Computed values

Task: estimate the r²SCAN with hybrid band edges result for the a-Ta0.9Si0.1O2.45/Si interface (remark: a learned potential made the glass; this method failed its lab check).
Answer: electron barrier 0.642 eV and hole barrier 4.029 eV

Q: What does r²SCAN with HSE06 band edges give for the interface between Mo2C and InGaAs2(110) (remark: this method failed a lab check: a barrier's change between two contacts on one III–V crystal; this method failed a lab check: a barrier's change between two nitrides or other such compounds on Si or Ge)?
A: The electron barrier is -0.38 eV and the hole barrier is 0.90 eV.

Q: What does r²SCAN with HSE06 band edges give for the interface between Nb3Au2 and In2AsP(110) (remark: this method failed its lab check)?
A: The electron barrier is 0.03 eV and the hole barrier is 0.72 eV.

Q: What does r²SCAN with HSE06 band edges give for the interface between YNi and Si(110) (remark: this method failed its lab check)?
A: The electron barrier is 0.53 eV and the hole barrier is 0.59 eV.

Q: What does r²SCAN+rVV10 with HSE06 band edges give for a Cu3Al(100) (Pmmn)/AgTaF6(102) (P42/mcm) Schottky contact (remark: this method failed a lab check: a barrier's change between two metals on one substrate)?
A: The electron barrier is 2.63 eV and the hole barrier is 2.57 eV.

Q: What does r²SCAN+rVV10 with HSE06 band edges give for the SiO2(001) (α-cristobalite structure)/Pt(001) interface?
A: The electron barrier is 4.11 eV.
Measurements on Pt on SiO2 (amorphous) find a Schottky barrier for electrons of 4.4 eV (film).

Q: What does r²SCAN+rVV10 with HSE06 band edges give for P4/mmm TiAlN2(001) [rock salt (100)] on P4mm BaTiO3(100) (remark: this method failed a lab check: a barrier's change between two metals on one substrate)?
A: The electron barrier is 0.66 eV and the hole barrier is 2.62 eV.

Task: estimate the r²SCAN with HSE06 band edges result for RuAl on GaAs(001) (remark: this method failed a lab check: a barrier's change between two contacts on one III–V crystal; this method failed a lab check: a barrier's change between two nitrides or other such compounds on Si or Ge).
Answer: electron barrier 0.83 eV and hole barrier 0.40 eV

Q: What does r²SCAN with HSE06 band edges give for Sc3Si5 on ZnO(10-10) (remark: this method failed its lab check)?
A: The electron barrier is -0.45 eV and the hole barrier is 2.95 eV.

Q: What does r²SCAN with HSE06 band edges give for the interface between Hf5Si3 and ZnO(000-1) (remark: this method failed its lab check)?
A: The electron barrier is 0.15 eV and the hole barrier is 2.35 eV.

Task: estimate the r²SCAN+rVV10 with HSE06 band edges result for P42/mnm RuO2(110) on F-43m BAs(100) (remark: this method failed a lab check: a barrier's change between two metals on one substrate).
Answer: electron barrier 1.57 eV and hole barrier 0.19 eV

Q: What does r²SCAN+rVV10 with HSE06 band edges give for an Ir(110) (Fm-3m)/NdRhO3(100) (Pnma) Schottky contact (remark: this method failed a lab check: a barrier's change between two metals on one substrate; 4f levels left out)?
A: The electron barrier is 1.13 eV and the hole barrier is 1.13 eV.

Task: estimate the r²SCAN+rVV10 with HSE06 band edges result for a NiS(02-21) (R3m)/CdTe(110) (F-43m) Schottky contact (remark: this method failed a lab check: a barrier's change between two metals on one substrate).
Answer: electron barrier 0.60 eV and hole barrier 0.69 eV

Task: estimate the r²SCAN+rVV10 with HSE06 band edges result for Fd-3m ScNi2(100) on P-421m BaS3(001) (remark: this method failed a lab check: a barrier's change between two metals on one substrate).
Answer: electron barrier 0.36 eV and hole barrier 2.09 eV

Q: What does r²SCAN give for Si(111)/Y3Si5(0001) heterointerface with Se atoms occupying Si sites (1.3×10¹⁴ cm⁻²) (remark: a lone dopant may differ; an idealized interface; this method failed its lab check)?
A: The electron barrier is 0.06 eV and the hole barrier is 0.72 eV.

Task: estimate the r²SCAN with HSE06 band edges result for the interface between PtZn and 6H-SiC(000-1) (remark: this method failed its lab check).
Answer: electron barrier 1.20 eV and hole barrier 1.71 eV